First-principles data

At the rev-vdW-DF2 level, BHOC(CH3)(CHC(CH3)(O)) adsorbed on Co(0001) shows a maximum O–C bond distance in the adsorbate of 1.43 Å and a longest C-C bond length in the adsorbate of 1.51 Å. According to rev-vdW-DF2, CO2 adsorbed on CO-precovered Rh(111) with 9.9 CO per nm² (cell cross-section 1.01 nm^2) has a maximum O–C bond distance in the adsorbate of 1.18 Å. At the rev-vdW-DF2 level, Hhfac adsorbed on Cu(111) (Hhfac: hexafluoroacetylacetone (enol)) shows a maximum O–C bond distance in the adsorbate of 1.31 Å, a longest C-C bond length in the adsorbate of 1.55 Å and a maximum C–F bond distance in the adsorbate of 1.36 Å. According to rev-vdW-DF2, CO2(ads) on O-precovered Ru(10-15) with an O areal density of 8.9 × 10^14 cm⁻² (cell cross-section 1.35 nm^2) (remark: the search may have missed a lower arrangement of the layer) has a maximum O–C bond distance in the adsorbate of 1.18 Å.